crystal	case	functional	remark	result
bare anatase TiO2(001)	etch step *TiF + HF(g) → *TiF-F + H (on 1 OH) (HF splitting its H-F bond; once the site has reacted with 1 HF), 1.28 nm² cell	ωB97M-V//r2SCAN+rVV10	not checked against measurements; other bonds change too	ΔE_rxn for the same dissociation from isolated reactants to the lowest-energy product located (not necessarily the bonding shown in the equation) -0.99 eV
cassiterite (O₂Sn)	V(O)-mediated F(O) diffusion, path: the lowest for long-range travel, charge +3	HSE	the pair may not be bound; a rival form or path lies close; not checked against measurements	migration volume (positive if pressure raises the barrier) -0.5 Å^3; dE_m/dε for in-plane biaxial strain, (001) plane (ε > 0 in tension) 16 meV/%; minimum strain derivative of the migration barrier over orientations, uniaxial stress along [100] (tensile strain positive) -49 meV/%; maximum strain derivative of the migration barrier over orientations, uniaxial stress along [100] (tensile strain positive) 56 meV/%
SiO₂ with an amorphous structure	one H2 molecule, at one cell's bottleneck, in a ring of 7 Si and 7 O atoms, centred 2.27 Å from the nearest atom of the undisturbed glass, closest contact H to O 2.11 Å, at the transition state	r2SCAN+rVV10	a learned potential made the glass	net charge of the molecule from Bader analysis 0.00 e; molecular bond length 0.737 Å; maximum host-atom displacement 0.18 Å; glass-network distortion energy ΔE_dist 0.09 eV
a-InGaZnO (In:Ga:Zn = 2:1:3)	O atom (bonded to 1 In and 3 Zn at 1.94 to 2.13 Å), defect-free, quenched sample 2	HSE06 on r2SCAN geometries	such values missed their lab check; a learned potential made the glass	¹⁷O quadrupole coupling C_Q (eQV_zz/h) 1.79 MHz